DFT results

formula, symmetry, case, method, remark, static dielectric constant, experiment
RaSrBr4, R-3m, -, r2SCAN, -, 8, -
CaCdO2, R-3m, -, PBEsol, -, 16, -
AtCa2O6Rb, "R-3, No. 148", constrained to the RbSr2O6At lattice, r2SCAN, -, 10, -
ordered In0.5Al0.5P, "I-42d, No. 122", -, r2SCAN, -, 11, -
SrZrO3, Pnma, -, PBEsol, -, 37, "static permittivity = 30 (perovskite, ceramic)"
Ba2Cd2O2SeTe, P3m1, on the lattice of Ba2Zn2O2SeTe, r2SCAN+D3(BJ), -, 10, -
HfK2O6W, "Fm-3m, No. 225", -, r2SCAN, -, 95, -
CaMg5P4, "P-3m1, No. 164", ε_biax = +2.4% in the (0001) plane, PBEsol, -, 20, -
CdGeSe4SnZn, "Pm, No. 6", -, r2SCAN, doubtful, 17, -
O8PbSi2Sn, "P2/m, No. 10", -, PBEsol, doubtful, 16, -
Sc4La3BiO12, P1, "+2% biaxial strain in the (001) plane, other dimensions held", r2SCAN, -, 43, -
IMgO6Tl, "P312, No. 149", -, PBEsol, doubtful, 16, -
F6KLiPd, "P312, No. 149", -, PBEsol, -, 5, -
Ga3PO7, R3m, -, r2SCAN, -, 9, -
Ag3HfLiSe4, "P-43m, No. 215", -, r2SCAN, -, 10, -
As2O3, "P-421c, No. 114", -, PBEsol, -, 10, "As2O3 (senarmontite type, Fd-3m): static permittivity = 3.3"
CsNaS2Zn, "C2/c, No. 15", -, PBEsol, -, 10, -
Al4O7Sr, "C2/c, No. 15", ε_biax = -1% in the (001) plane, r2SCAN, -, 7, -
Li2O4Rb2Th, "C2/m, No. 12", "(010) plane strained biaxially by +2.25%, remaining dimensions unchanged", r2SCAN+D3(BJ)-ATM, -, 14, -
Al2CS, "P-4m2, No. 115", -, PBEsol, -, 11, -
IrKS2, "P3m1, No. 156", -, PBEsol, doubtful, 10, -
O8SnZn6, "Fm-3m, No. 225", -, PBEsol, doubtful, 22, -
Ba3Zr2PbO9, P-3m1, -0.75% biaxial strain in the (0001) plane, PBEsol, -, 52, -
Ba2Nb2O7, "C2/m, No. 12", "ε = +3% along [010], all other strain components zero", r2SCAN, -, 8, -
Mg2ZnCdSe4, Cm, "+3% biaxial strain in the (010) plane, other dimensions held", PBEsol, doubtful, 10, -
Mg2Cd2SeTe3, Amm2, -, PBEsol, doubtful, 10, -
ZnHfO3, R3c, -, PBEsol, -, 30, -
Li2S2Sr, "P-3m1, No. 164", -, PBEsol, -, 9, -
BaCl4Pb, "P4/mmm, No. 123", -, LDA, -, 17, -
ClCs2I3Mg, "Immm, No. 71", -, r2SCAN, -, 8, -
Mg2SnGeP4, I-4, -, PBEsol, -, 12, -
La3LuO6, "P3m1, No. 156", "ε = +3.6% along [0001], all other strain components zero", PBEsol, -, 29, -